compound & symmetry & case & theory & result \\
\hline
BiFe2AlO6 & R3, rhombohedral & sheared by +2.4% between the [1-100] and [0001] axes & GGA-PBE & mean NN distance 1.987 angstrom; minimum first-shell coordination distance d$_{min}$ of Fe 1.942 angstrom; d$_{max}$ from Fe to its first coordination shell 2.256 angstrom \\
Se$_2$Sn & - & 2D slab, on the lattice of SnS2 & GGA-PBE & mean NN distance 2.696 angstrom; distance between the outermost atomic planes 3.293 angstrom; Se-site bond length averaged over the 3 nearest neighbours 2.696 angstrom \\
AlIr$_2$Ti & P4/mmm, No. 123 & on the lattice of TiCo2Al & GGA-PBE & mean NN distance 2.525 angstrom; Ir-site bond length averaged over the 8 nearest neighbours 2.525 angstrom \\
Li2HfWO6 & R3 & on the lattice of Li2TiWO6 & GGA-PBE & mean NN distance 1.923 angstrom; Hf-site bond length averaged over the 3 nearest neighbours 1.996 angstrom \\
PtSiCSn & P3m1 & +1.5% biaxial strain in the (0001) plane, other dimensions held & rev-vdW-DF2 & mean NN distance 2.154 angstrom; minimum first-shell coordination distance d$_{min}$ of Sn 2.167 angstrom; d$_{max}$ from Sn to its first coordination shell 2.237 angstrom \\
Ni$_2$Th & Fd$\bar{3}$m, No. 227 & on the lattice of ThIr2 & GGA-PBEsol & mean NN distance 2.848 angstrom; Ni-site bond length averaged over the 6 nearest neighbours 2.693 angstrom \\
Ba2SrTi3O9 & P4/mmm & +1% uniaxial strain along [001], other dimensions held & GGA-PBE & mean NN distance 2.158 angstrom; minimum first-shell coordination distance d$_{min}$ of O 1.962 angstrom; d$_{max}$ from O to its first coordination shell 2.047 angstrom \\
N$_3$NbZr$_2$ & I4/mmm, No. 139 & +1.5% uniaxial strain along [001], other dimensions held & GGA-PBE & mean NN distance 2.245 angstrom; minimum first-shell coordination distance d$_{min}$ of Nb 2.266 angstrom; d$_{max}$ from Nb to its first coordination shell 2.332 angstrom \\
HfO$_6$Sr$_2$Ti & P4/mmm, No. 123 & +3% biaxial strain in the (001) plane, other dimensions held & GGA-PBEsol & mean NN distance 2.179 angstrom; minimum first-shell coordination distance d$_{min}$ of Sr 2.876 angstrom; d$_{max}$ from Sr to its first coordination shell 2.906 angstrom \\
Ca$_3$In & Fm$\bar{3}$m, No. 225 & +2% biaxial strain in the (001) plane, other dimensions held & r²SCAN & mean NN distance 3.532 angstrom; minimum first-shell coordination distance d$_{min}$ of Ca 3.532 angstrom; d$_{max}$ from Ca to its first coordination shell 3.532 angstrom \\
Cl$_6$LiNb & - & 2D slab & GGA-PBEsol & mean NN distance 2.364 angstrom; distance between the outermost atomic planes 8.689 angstrom; length of lattice vector a 5.878 angstrom; lattice parameter b 6.168 angstrom; Li-site bond length averaged over the 8 nearest neighbours 2.851 angstrom \\
AuNb$_6$Pt & Pm$\bar{3}$, No. 200 & -2.4% biaxial strain in the (001) plane, other dimensions held & r²SCAN & mean NN distance 2.593 angstrom; minimum first-shell coordination distance d$_{min}$ of Pt 2.825 angstrom; d$_{max}$ from Pt to its first coordination shell 2.877 angstrom \\
CuO & - & 2D slab & GGA-PBE & mean NN distance 1.951 angstrom; distance between the outermost atomic planes 0.520 angstrom; length of lattice vector a 3.867 angstrom; Cu-site bond length averaged over the 4 nearest neighbours 1.951 angstrom \\
BaMo$_6$S$_8$ & R$\bar{3}$, No. 148 & +1.6% biaxial strain in the (0001) plane, other dimensions held & GGA-PBEsol & mean NN distance 2.439 angstrom; minimum first-shell coordination distance d$_{min}$ of S 2.371 angstrom; d$_{max}$ from S to its first coordination shell 2.604 angstrom \\
HfO$_6$Pb$_2$Ti & P4mm, No. 99 & +1% uniaxial strain along [001], other dimensions held & GGA-PBEsol & mean NN distance 2.044 angstrom; minimum first-shell coordination distance d$_{min}$ of Hf 1.988 angstrom; d$_{max}$ from Hf to its first coordination shell 2.242 angstrom \\
CGa$_2$S & P3m1, No. 156 & on the lattice of Al2CS & GGA-PBE & mean NN distance 2.074 angstrom; avg. 1NN shell distance (Ga site) 2.013 angstrom \\